When the 24 Ga atoms in amorphous In-Ga oxide (In:Ga = 2:1) (defect-free, quenched sample 8) is calculated with r²SCAN (remark: not checked against measurements; a learned potential made the glass), the standard deviation over atoms of the initial-state Ga 1s shift is 0.20 eV, the lowest initial-state Ga 1s binding-energy shift (relative to their mean) is -0.38 eV and the highest initial-state Ga 1s binding-energy shift (relative to their mean) is 0.67 eV.